Simulation summary

(111)-oriented rock-salt MgO/BeO superlattice, C2/m phase, 5/1 cation-layer periodicity, no external stress
functional: r2SCAN+rVV10
remark: not checked against measurements
share of O in the valence band edge: 0.98
share of O in the conduction band edge: 0.51
share of Mg in the conduction band edge: 0.40
share of Be in the conduction band edge: 0.09

4-formula-unit SrTiO$_{3}$ perovskite supercell with 1 Zr substituted for Ti, (111)-oriented film under +2% biaxial strain, space group P1
functional: r2SCAN+rVV10
remark: not checked against measurements; for one orientation of the dopants
share of O in the valence band edge: 0.97
share of Ti in the conduction band edge: 0.88
share of O in the conduction band edge: 0.09

perovskite SrTiO3 with 1 La for Sr and 1 Al for Ti in 8 formula units, one quasi-random cell, stress-free, space group P1
functional: r2SCAN+rVV10
remark: not checked against measurements
share of O in the valence band edge: 0.97
share of Ti in the conduction band edge: 0.94

perovskite CaTiO3, (001) film at +1% biaxial strain, space group P1
functional: r2SCAN+rVV10
remark: not checked against measurements
share of O in the valence band edge: 0.95
share of Ti in the conduction band edge: 0.94

perovskite SrTiO$_{3}$:La,Sc (4 La_Sr + 4 Sc_Ti per 8 f.u.), single SQS, zero stress, space group P1
functional: r2SCAN+rVV10
remark: not checked against measurements
share of O in the valence band edge: 0.94
share of Ti in the conduction band edge: 0.84
share of O in the conduction band edge: 0.09

TiO$_{2}$:Al,Ta (rutile, 1 Al_Ti + 1 Ta_Ti in 8 f.u.), lowest-energy configuration found, (101) film coherently strained to IrO$_{2}$, space group P1
functional: r2SCAN+rVV10
remark: not checked against measurements; for one orientation of the dopants
share of O in the valence band edge: 0.98
share of Ti in the conduction band edge: 0.89
share of O in the conduction band edge: 0.06
share of Ta in the conduction band edge: 0.05

perovskite modification of CaHfO$_{3}$, (111)-oriented film under 0% biaxial strain, space group P21/c
functional: r2SCAN+rVV10
remark: not checked against measurements
share of O in the valence band edge: 0.94
share of Hf in the valence band edge: 0.05
share of Hf in the conduction band edge: 0.84
share of Ca in the conduction band edge: 0.09
share of O in the conduction band edge: 0.07

rutile TiO2 with 2 Al for Ti and 1 O vacancy in 8 formula units, lowest arrangement found, (101) film strained 50% of the way to the lattice of SnO2, space group P1
functional: r2SCAN+rVV10
remark: not checked against measurements
share of O in the valence band edge: 0.97
share of Ti in the conduction band edge: 0.89
share of O in the conduction band edge: 0.09

8-formula-unit anatase TiO$_{2}$ cell containing 1 substitutional Pb_Ti and 2 interstitial H_i, relaxed to zero stress, lowest-energy configuration sampled, SG P2
functional: r2SCAN+rVV10
remark: not checked against measurements
share of O in the valence band edge: 0.73
share of Pb in the valence band edge: 0.22
share of Ti in the conduction band edge: 0.97

rutile TiO2 with 2 Y for Ti and 1 W for Ti in 8 formula units, lowest arrangement found, stress-free, space group Imm2
functional: r2SCAN+rVV10
remark: not checked against measurements
share of O in the valence band edge: 0.97
share of Ti in the conduction band edge: 0.93
share of O in the conduction band edge: 0.05

coherent rutile TiO$_{2}$/HfO$_{2}$ multilayer with periodic (100) stacking, 3/3 cation-layer sequence, zero stress, sp. gr. P2
functional: r2SCAN+rVV10
remark: not checked against measurements
share of O in the valence band edge: 0.99
share of Ti in the conduction band edge: 0.93
share of O in the conduction band edge: 0.05

perovskite SrTiO$_{3}$ with 1 Zn_Ti and 2 Ta_Ti substitutions in 4 formula units, relaxed to zero stress, lowest-energy configuration sampled, SG P1
functional: r2SCAN+rVV10
remark: not checked against measurements
share of O in the valence band edge: 0.70
share of Zn in the valence band edge: 0.26
share of Ti in the conduction band edge: 0.66
share of Ta in the conduction band edge: 0.29